Computed values

formula; symmetry; case; method; remark; result
orthorhombic HoMnSi; Pnma; (101) surface, top layer HoSi, then Ho; DFT-r2SCAN; 4f moments left out; sphere-integrated magnetic moment of the topmost manganese atoms 3.62 μ_B
La2ScCrS6; P21/c; (001) surface, ending in half a plane of La2S2 over 2 S, ScCr, 2 S and La2S2; DFT-r2SCAN; -; sphere-integrated magnetic moment of the topmost chromium atoms 2.60 μ_B
orthorhombic FeKNa2O3; Pnma; (001) surface, top layer 2 Na, then O; r2SCAN+U; -; sphere-integrated magnetic moment of the topmost iron atoms 3.68 μ_B
Ni3In; Pm-3m; (110) surface, ending in half a plane of Ni over NiIn; DFT-r2SCAN; -; sphere-integrated magnetic moment of the topmost nickel atoms 0.58 μ_B
L10 FePd; P4/mmm; (101) surface, ending in FePd over FePd; DFT-r2SCAN; -; "sphere-integrated magnetic moment of the topmost palladium atoms 0.31 μ_B; sphere-integrated magnetic moment of the topmost iron atoms 3.26 μ_B"
cubic Cr2Hf; Fd-3m; (100) surface, top layer half a plane of Cr, then Hf; DFT-r2SCAN; -; sphere-integrated magnetic moment of the topmost chromium atoms 3.24 μ_B
rhombohedral MnPSe3; R-3; (10-11) surface, top layer P, then Se; r2SCAN+rVV10; -; sphere-integrated magnetic moment of the topmost manganese atoms 3.70 μ_B
tetragonal CCoLu; P42/mmc; (001) surface, top layer half a plane of Lu, then CoC; DFT-r2SCAN; -; sphere-integrated magnetic moment of the topmost cobalt atoms 1.24 μ_B